(100)-oriented Si slab with a 2×1 reconstruction and every dimer atom singly terminated by Cl, one impact of a neutral 25 eV Kr atom, normal incidence at 0 K, aimed 0.1 Å off the highest Si, the path missing an Cl 1.9 Å above the top by 0.75 Å and a top-level Si by 0.10 Å
functional: r²SCAN+rVV10 on r²SCAN geometries
remark: not checked against measurements; one trajectory, not a mean
net impact-induced energy change after slab relaxation, counting departed species at rest and taking the unimpacted slab plus free projectile as zero: 5.03 eV

Bi3SbTe6 in R-3m, interstitial Au, an ordered alloy
functional: HSE
minimum Au–Bi interatomic distance in charge state -1: 2.70 angstrom

In-Zn-O in the amorphous phase (In:Zn at. ratio 1:5), O atom (neighbours Zn at 2.00 Å (which has 5 O), Zn at 2.01 Å (4 O), Zn at 2.11 Å (5 O), Zn at 2.12 Å (4 O), In at 2.24 Å (6 O); 3.9 Å from the defect) at interstitial H (charge -1; as H on metal; nearest metals Zn at 1.6 Å, Zn at 1.7 Å, Zn at 2.9 Å, Zn at 3.2 Å and Zn at 3.2 Å)
functional: HSE06 on r²SCAN geometries
remark: such values missed their lab check; a learned potential made the glass; usually not the lowest form at this charge; includes a lasting rearrangement of the glass; the sign means little, as η is near 1
¹⁷O C_Q: -2.30 MHz
EFG tensor asymmetry: 0.90

cubic GaAl$_{3}$P$_{4}$ in P$\bar{4}$3m, vanadium-on-Al substitution, ordered phase of the alloy
functional: r²SCAN with HSE06 band edges
remark: this method missed its lab check on levels
ZPL energy for electron capture by the +1 charge state: 1.94 eV
reorganization energy for electron capture by the q = +1 defect: 0.17 eV
mean phonon energy of the q → q − 1 electron-capture transition with q = +1: 44 meV
lower bound on the Huang–Rhys factor S for electron capture in charge state +1: 3.9
classical barrier height E$_{b}$ for radiationless electron capture at defect charge +1: 4.49 eV
full width at half maximum of the emission band at 300 K for electron capture at charge +1: 0.25 eV

amorphous phase of In-Ga-Zn-O with 2:1:2 cation stoichiometry, O atom (bonded to 2 In, 1 Ga and 1 Zn at 1.85 to 2.56 Å), defect-free, melt-quenched sample 7
functional: LAK on r²SCAN geometries
remark: such values missed their lab check; a learned potential made the glass
¹⁷O C_Q: 3.14 MHz

excess Bi atom in non-crystalline Ru$_{72}$B$_{28}$, inserted into the largest voids, then relaxed, average over sites
functional: PBEsol on r²SCAN geometries
remark: not checked against measurements; a learned potential made the glass
incorporation energy with respect to bulk Bi: 2.40 eV

polar orthorhombic (Pca21) HfO2 with Mg on 6.25% of the cation sites and Ta on 12.5% of the cation sites, stress-free, one quasi-random Hf26Ta4Mg2O64 cell, uniform polarization reversal through the tetragonal structure
functional: r²SCAN+rVV10
remark: not checked against measurements; the tetragonal structure is distorted
ferroelectric switching barrier: 72.1 meV per formula unit
ΔE between final and initial polarization states, E$_{final}$ − E$_{initial}$, with dopants kept on their original sites: -7.8 meV per formula unit
switched charge density along c divided by two (P$_{s}$): 52.8 μC cm⁻²

the aqueous cleavage of the Sc-N bond of Sc(OH)F(H2O)-NHSc(OH)2(H2O) (a cluster model of ScN) by HF2⁻, 3 further explicit waters, etchant at 1 mol/L, a path on which the metal first binds the new group
functional: LC-ωPBE-D3(BJ)/SMD//B3LYP-D4
remark: this method missed its lab check; includes the metal's uptake of water; the metal may hold too few waters; forms with a further bridge, which can be much lower, were left out
Gibbs free energy of association of the separated reactants into the reactant complex at 25 °C: -77.1 kJ mol⁻¹
relative Gibbs energy of TS1 (Sc-F formation, 25 °C, separated reactants taken as zero): -41.9 kJ mol⁻¹
relative Gibbs energy of intermediate 1 (bond intact, new group other than H2O on the metal center, 25 °C, separated reactants = 0): -103.3 kJ mol⁻¹
Gibbs energy of the Sc–F bond-forming transition state (TS2) at 25 °C measured from the reactants at infinite separation: -69.7 kJ mol⁻¹
G(INT2) − G(separated reactants) at 25 °C (bond intact, new non-aqua ligand on the metal): -129.8 kJ mol⁻¹
ΔG‡ for Sc-N cleavage with H transfer via TS3 measured from the separated reactants at 25 °C: -81.1 kJ mol⁻¹

Ga-Zn-O in the amorphous phase (Ga:Zn at. ratio 1:2), Zn atom (bonded to 5 O; 3.98 Å from the defect) at an O vacancy holding one H (charge -1; as H on metal; the missing O was bonded to 1 Ga and 3 Zn; nearest metals Zn at 1.8 Å, Zn at 1.9 Å, Zn at 1.9 Å, Ga at 2.3 Å and Zn at 3.2 Å)
functional: HSE06 on r²SCAN geometries
remark: such values missed their lab check; a learned potential made the glass; metals trap two of the electrons, and in HSE06 such forms are almost never as stable as charge +1
QCC C_Q for Zn-67: 19.2 MHz

wurtzite aluminum nitride, pair made of a Mg-on-Al substitution and a Zn-on-Al substitution (Mg$_\text{Al}$–Zn$_\text{Al}$), most stable geometry for each charge state
functional: r²SCAN
remark: not checked against measurements
P$_{min}$ (q = 0), lowest principal value of the elastic dipole tensor P$_{ij}$ (P > 0 for expansion): 6.5 eV
P$_{2}$ (q = 0), elastic dipole tensor eigenvalue with P$_{1}$ ≤ P$_{2}$ ≤ P$_{3}$ (positive for expansion): 10.2 eV
P$_{1}$ in the 0 charge state (elastic dipole principal values ordered P$_{1}$ ≥ P$_{2}$ ≥ P$_{3}$, positive for dilatation of the crystal): 15.2 eV

(101)-oriented alpha-cristobalite SiO$_{2}$ with 4.9 Q3 Si-OH surface sites per nm², band of the antisymmetric Hf-Cl stretch of Cl bonded to Hf (one mode per cell) at the reacting site after the step Hf-O-H* + HfCl4 → Hf-O-HfCl3* + HCl (earlier: HfCl4 binds at O-H and loses Cl as HCl, then H2O replaces the grafted group's Cl with OH, releasing HCl (three times)), cell area 1.6 nm²
functional: rev-vdW-DF2
remark: not checked against measurements; the product may have lower forms; less sure, as it couples to atoms that were held
out-of-plane IR intensity per cell: 0.0 km/mol

the reaction Ru(chd)(CO)3* → Ru(CO)3* + chd* on Ru(0001), chd: 1,3-cyclohexadiene
functional: harmonic transition-state theory on RPBE//rev-vdW-DF2
remark: a ligand is bound by another atom than usual; only an estimate, as no saddle converged
300 °C reverse rate constant per site at unit coverages, log10(k/s⁻¹): -7.7

alpha-Al2O3 in R-3c, Ge on Al's site next to Mg on Al's site, charge -1, spin 1/2, about C3 symmetry, nucleus: Al with 6 O at 1.85 to 2.00 Å, 3.53 Å from the atom with the most spin, mean of 3 alike
functional: DD-PBE0 on HSE06 geometries
remark: this charge is never the stable one; the isotropic part lacks core polarization
isotropic hyperfine parameter a for ²⁷Al: 2.63 MHz
axial part b of the aluminum-27 hyperfine interaction (A∥ = A$_{iso}$ + 2b): 0.69 MHz

5-fold site of α-AlF$_{3}$(01$\bar{1}$2), ligand transfer F* + Zn(C2H5)2 → C2H5* + ZnF(C2H5), which hands C2H5 to a top Al atom (originally bonded to 5 F), 1.92 nm² surface cell
functional: r²SCAN+rVV10
carbon-aluminum distance in the transition-state geometry, for the bond that forms: 2.02 angstrom
zinc-fluorine distance in the transition-state geometry, for the bond that forms: 2.14 angstrom
r(Zn-C) at the TS, bond broken: 2.61 angstrom
minimum possible magnitude of the TS imaginary frequency: 49 cm^-1

HZO (HfZrO$_{4}$) in Pc, pair made of an Al-on-Zr substitution and H at an interstitial site (Al$_\text{Zr}$–H$_\text{i}$), polar orthorhombic phase, Hf and Zr in alternate (001) planes, charge +1, spin 1/2, about C1 symmetry, nucleus: Al with 5 O at 1.85 to 1.97 Å and 1 H at 2.13 Å, part of the defect, 2.52 Å from the atom with the most spin
functional: DD-PBE0 on HSE06 geometries
remark: a lower, rearranged state exists
aluminum-27 nuclear quadrupole coupling eQV_zz/h: 5.37 MHz
site spin magnetisation (Voronoi-cell integration): 0.000 electrons

monoclinic ZrO2 in P21/c, La on Zr's site next to La on Zr's site, charge -1, spin 1/2, about C1 symmetry, nucleus: O with 3 Zr at 2.06 to 2.15 Å, 2.56 Å from the atom with the most spin
functional: HSE
remark: this charge is never the stable one; the sign means little, as η is near 1
nuclear quadrupole coupling constant of ¹⁷O: 1.04 MHz
asymmetry parameter of the electric-field-gradient (EFG) tensor: 0.96

cubic rhodium (Rh) in Fm$\bar{3}$m, under [221] uniaxial tensile stress
functional: r²SCAN
remark: past the first instability in r2SCAN
frequency of the softest non-translational phonon mode in a small supercell under 8.8% tensile strain (negative values denote imaginary modes): -1.31 THz

alpha-germanium, pair made of Al at a substitutional site and C at a substitutional site (Al$_\text{Ge}$–C$_\text{Ge}$), at the measured lattice, charge -1, C3v symmetry, local vibrational mode: the 2nd highest of 4, 2-fold degenerate
functional: HSE
harmonic wavenumber for a supercell of 64 lattice sites with single-k-point sampling: 544 cm^-1

gallium vacancy near the heterointerface of pseudomorphic Al$_{0.25}$Ga$_{0.75}$N grown on GaN(0001), 6.1 Å into the Al$_{0.25}$Ga$_{0.75}$N from interface 2, the N-face (000$\bar{1}$) of GaN against Al$_{0.25}$Ga$_{0.75}$N, site bonded to 4 N
functional: HISS
remark: one site in one model; the same calculation in HSE06 missed its lab check
effective U for charge state -1: 0.51 eV
effective U for charge state -2: 0.47 eV

Mg replacing Ti at the (113) twin boundary in C54-phase TiSi$_{2}$, one impurity atom per 0.72 nm², a being the shortest cell edge and c the longest
functional: r²SCAN
remark: not checked against measurements; the fracture surfaces are metastable
change in ideal work of separation per segregant atom, Rice-Wang thermodynamic model, segregant at its most favourable site on either fracture surface (negative if embrittling): -1.40 eV
change in work of separation per area, solute in the most favourable surface site on either side of the fracture: -0.31 J m⁻²
ΔE$_{seg}$,surf vs substitutional site in bulk TiSi$_{2}$, most stable site on either fracture surface, negative if bound: -2.76 eV

MoF$_{5}$* dissociation to MoF$_{4}$* + F* over Si-precovered, Si-terminated Mo$_{3}$Si(110) (8.9 adatoms/nm²), surface cell area 1.35 nm²
functional: harmonic transition-state theory on optB88-vdW//rev-vdW-DF2
remark: the same calculation in rev-vdW-DF2 missed its lab check on clean surfaces' barriers; may be too fast, as any rise to the separated fragments isn't counted
log10 of the forward rate coefficient in s⁻¹ at 200 °C: 10.8
log10 of the forward rate coefficient in s⁻¹ at 300 °C: 11.2
log10 of the forward rate coefficient in s⁻¹ at 400 °C: 11.5
log10 of the reaction probability per gas-surface collision at 300 °C: 0.0

3C-gallium phosphide, pair made of a S-on-P substitution and a Ga monovacancy (S$_\text{P}$–V$_\text{Ga}$), q = -1, S = 1/2, approximate Cs symmetry
functional: HSE
N↑ − N↓ summed over all Ga atoms: 0.10 electrons
N↑ − N↓ summed over all P atoms: 0.90 electrons
N↑ − N↓ summed over all S atoms: 0.00 electrons

a Si dangling bond (backed by three Si) near the interface of HfSiO4 on Si(001), 0.5 Å into the Si from interface 2, the lower (001) face of Si against HfSiO4, total charge 0, reaction: Si• + HCl → Si-Cl + H
functional: HISS
remark: one path at one site in one model; a route with other bond changes is lower; the released atom ends up bonded, not free; not checked against measurements
E$_{TS}$ relative to neutral DB + HCl(g): 1.18 eV

Si$_{0.5}$Ge$_{0.5}$(001)-(2×1) at the Si in-plane lattice parameter (ε = −2.0%), otherwise clean, reaction SiH2* → SiH* + H* (decomposition of an adsorbed fragment; the group's H moves to a surface Si atom that is two bonds from its site) bridging the two atoms of one dimer (Si and Si), 2.36 nm² surface cell
functional: transition-state theory on RPBE//r²SCAN+rVV10
remark: r2SCAN+rVV10 missed its lab check on barriers; one random arrangement of the alloy; the path was followed in a higher electronic state
lg(k/s⁻¹) at 400 °C: 5.9
lg(k/s⁻¹) at 600 °C: 7.5
lg(k/s⁻¹) at 800 °C: 8.5

lanthanum solute at the Σ3[1$\bar{1}$0](111) symmetrical tilt grain boundary in body-centered cubic molybdenum, Mo-site substitution at the site of greatest compression, GB area per solute 0.69 nm²
functional: r²SCAN
remark: this method missed its lab check
segregation energy ΔE$_{seg}$ from a bulk Mo substitutional site (negative if bound): -0.31 eV

cubic cobalt (Co) in Fm$\bar{3}$m, type-B ledge (close-packed, with a triangular microfacet as its riser) on the (111)-oriented surface, no reconstruction, monolayer-high, from the (775) vicinal surface with 13.4 Å wide terraces
functional: LDA on rescaled PBEsol geometries
remark: the same calculation in r2SCAN+rVV10 missed its lab check
formation energy per step-edge period: 497 meV
step energy per unit length: 205.2 meV/Å

gaseous (dimethylamino)silane (SiH3(NMe2)), N atom (bonded to 2 C and Si), single molecule in vacuum
functional: CCSD(T) with a fixed core hole on r²SCAN+rVV10 geometries
shift in N 1s core ionisation energy relative to nitrogen attached to 3 H in NH$_{3}$ gas: -1.22 eV

cubic scandium oxide, pair made of a Mg-on-Sc substitution and H at an interstitial site (Mg$_\text{Sc}$–H$_\text{i}$), most stable geometry for each charge state
functional: DD-r²SCAN
remark: the pair may not be bound; its two charges lie on unlike sites or axes; not checked against measurements
charge-state transition level (0/−2) referenced to the VBM: 4.71 eV
pressure derivative of the (0/-2) level position above the valence-band maximum: 10 meV/GPa
pressure coefficient of the energy separation from the (0/-2) level up to the CBM: -2 meV/GPa

Al-site P in the Σ5 (210)/[001] symmetric tilt GB of RuAl with the CsCl structure, with 0.84 solute atoms per square nanometre
functional: LAK + Landauer transport
remark: the same calculation in r2SCAN missed its lab check on pure metals' clean boundaries; may not be converged
segregation-induced change in GB specific resistance: 0.2 fΩ m²
specific resistance: 2.15 fΩ m²
average electron reflection coefficient: 74.0 %
G/A (Landauer): 0.3449 ×10¹⁵ S/m²

one hydrogen atom introduced into the amorphous Ta$_{4}$N structure, 1.92, 1.99 and 2.00 Å from nearby tantalum atoms, at one cell's lowest-energy site
functional: r²SCAN
remark: a learned potential made the glass
H Bader charge: -0.59 e
approximate partial molar volume of hydrogen (per atom): 1.8 Å^3
max. host atom displacement (Ta moves most): 0.06 angstrom

the reaction TaHCp2* → TaCp2* + H* on N-terminated ε-TaN(10-11)
functional: RPBE//rev-vdW-DF2
remark: this method puts whole depositions too far uphill; an adsorbate's ring lies on the surface, and has nearly left its metal
energy of reaction with all species adsorbed separately: -0.61 eV

reaction Ir(MeCp)(cod)* → Ir(cyclo[CCH2CH2CHCHCH2CH2CH])(MeCp)* + H* on Ir(211), cod: 1,5-cyclooctadiene
functional: optB88-vdW//rev-vdW-DF2
remark: the same calculation in rev-vdW-DF2 missed its lab check; an adsorbate's ring lies on the surface, and has nearly left its metal
intrinsic activation energy of the surface step, from the adsorbed reactant: 0.44 eV